Simulation summary

Compound	Case	Theory	Remark	Niobium character of the conduction band edge [%]	CB edge exchange splitting (minority spin minus majority spin) [eV]
MgZnO₂ (Pmc21) with Nb replacing 6.25% of the Mg atoms, i.e. 1.3×10²¹ Nb atoms per cm³	periodically doped ordered alloy, neutral impurities, r2SCAN cell parameters from before doping, excluding SOC	TASK on r2SCAN geometries	not checked against measurements	2.7	0.099